Computed values

tetragonal magnesium indium aluminum sulfide MgInAlS4 (I-4, No. 82) | r2SCAN | V/N: 24 Å³ per atom
cubic beryllium tungsten nitride Be3WN4 (P-43m, No. 215) | r2SCAN | V/N: 9 Å³ per atom